| Crystal | Symmetry | Theory | Result |
|---|---|---|---|
| C12H11BrO4 | P-1, No. 2 | r2SCAN+rVV10 shifted to the HSE06 gap | refractive index in the long-wavelength limit 1.89; ε∞ 3.57; n at 589 nm 2.04; optical birefringence (λ → ∞) 0.614; birefringence at 589 nm 0.903; photon energy hν at the 1 per micron onset of direct absorption 2.77 eV |
| TlBa3RhO6 | R-3c, No. 167 | r2SCAN shifted to the HSE06 gap | refractive index in the long-wavelength limit 2.30; ε∞ 5.29; n at 589 nm 2.48; optical birefringence (λ → ∞) 0.388; birefringence at 589 nm 0.616; photon energy hν at the 1 per micron onset of direct absorption 2.69 eV |
| HgIn2Te2Se2 | P1, No. 1 | r2SCAN+rVV10 shifted to the HSE06 gap | refractive index in the long-wavelength limit 2.94; ε∞ 8.62; n at 589 nm 3.42; optical birefringence (λ → ∞) 0.153; birefringence at 589 nm 0.274; photon energy hν at the 1 per micron onset of direct absorption 1.36 eV |
| K2VBr4Cl2 | C2/m, No. 12 | r2SCAN+U+rVV10 shifted to the HSE06 gap | refractive index in the long-wavelength limit 2.08; ε∞ 4.33; n at 589 nm 2.53; optical birefringence (λ → ∞) 0.119; birefringence at 589 nm 0.484; photon energy hν at the 1 per micron onset of direct absorption 2.12 eV |
| Cs2AuIF8 | Immm, No. 71 | r2SCAN shifted to the HSE06 gap | refractive index in the long-wavelength limit 1.64; ε∞ 2.69; n at 589 nm 1.66; optical birefringence (λ → ∞) 0.222; birefringence at 589 nm 0.241; V-number 42 |
| MgAl2TeO6 | C2/c | r2SCAN shifted to the HSE06 gap | refractive index in the long-wavelength limit 1.90; ε∞ 3.63; n at 589 nm 1.95; optical birefringence (λ → ∞) 0.091; birefringence at 589 nm 0.101; V-number 30 |
| Ba3O2At2 | C2/m | r2SCAN+rVV10 shifted to the HSE06 gap | refractive index in the long-wavelength limit 2.00; ε∞ 3.98; n at 589 nm 2.06; optical birefringence (λ → ∞) 0.091; birefringence at 589 nm 0.106; V-number 22 |
| K2Sc2USe6 | C2/m, No. 12 | r2SCAN+rVV10 shifted to the HSE06 gap | refractive index in the long-wavelength limit 2.28; ε∞ 5.19; n at 589 nm 2.42; optical birefringence (λ → ∞) 0.227; birefringence at 589 nm 0.320; photon energy hν at the 1 per micron onset of direct absorption 2.44 eV |